Calculations on a Fe–Ga defect pair (Fe_{i}–Ga_{Si}) in diamond cubic Si (Fd-3m, no. 227) (charge 0, spin 3/2, about C3v symmetry, nucleus: Si with 4 Si at 2.34 to 2.36 Å, 4.79 Å from the atom with the most spin, mean of 3 alike) with HSE06 (remark: the isotropic part lacks core polarization) yield an eigenvalue of A(²⁹Si) closest to zero of 2.54 MHz, a middle principal silicon-29 HFC value by magnitude of 3.16 MHz and a ²⁹Si HF tensor principal value Aii (largest in magnitude) of 3.26 MHz.